Calculated properties

| compound | space group | system | theory | result |
|---|---|---|---|---|
| Al | Fm-3m | randomly placed P atoms on Al sites, 12.0 per 100 lattice sites | DFT (PBEsol) | shortest P–P distance 3.09 Å; minimum P–Al nearest-neighbor distance 2.42 Å; shortest Al–Al distance 2.69 Å |
| CoSi | P2_13, no. 198 | randomly distributed substitutional P on Si sites, concentration 6% on the silicon sublattice, 3.1 per 100 sites overall | DFT (PBEsol) | shortest P–P distance 2.78 Å; minimum P–Si nearest-neighbor distance 2.70 Å; minimum P–Co nearest-neighbor distance 2.24 Å; shortest Si–Si distance 2.67 Å; minimum Si–Co nearest-neighbor distance 2.28 Å; shortest Co–Co distance 2.60 Å |
| Cu | Fm-3m | randomly placed P atoms on Cu sites, 12.0 per 100 lattice sites | DFT (PBEsol) | shortest P–P distance 2.42 Å; minimum P–Cu nearest-neighbor distance 2.26 Å; shortest Cu–Cu distance 2.43 Å |
| TiSi2 | Fddd, no. 70 | randomly distributed substitutional P on Si sites, concentration 9% on the silicon sublattice, 6.2 per 100 sites overall | DFT (PBEsol) | shortest P–P distance 2.58 Å; minimum P–Ti nearest-neighbor distance 2.47 Å; minimum P–Si nearest-neighbor distance 2.45 Å; shortest Ti–Ti distance 3.00 Å; minimum Ti–Si nearest-neighbor distance 2.50 Å; shortest Si–Si distance 2.46 Å |